| Formula | Space group | Theory | Total magnetic moment per atom [μB/atom] |
|---|---|---|---|
| MnZrB4 | No. 55 | DFT (r2SCAN) | 0.00 |